{"compound": "a-ZrO₂", "system": "C on the Zr site, mean across sites", "method": "HSE", "remark": "this method missed its lab check; a learned potential made the glass; only 1 of 6 sites gave a value", "E_vert(-1→-2) referenced to the valence band maximum [eV]": 5.36, "-1 → -2 charge transition level below the conduction band bottom, atoms fixed in the relaxed structure of charge state -1 [eV]": -0.22}
{"compound": "a-Si₄N₂O₅", "system": "interstitial O, mean across sites", "method": "HSE", "remark": "this method missed its lab check in oxides; a learned potential made the glass; HSE06 spreads holes too much in silica; only 1 of 6 sites gave a value", "E_vert(-1→0) referenced to the valence band maximum [eV]": 0.60, "-1 → 0 charge transition level below the conduction band bottom, atoms fixed in the relaxed structure of charge state -1 [eV]": 4.72, "E_vert(-2→-1) referenced to the valence band maximum [eV]": 1.06, "-2 → -1 charge transition level below the conduction band bottom, atoms fixed in the relaxed structure of charge state -2 [eV]": 4.01}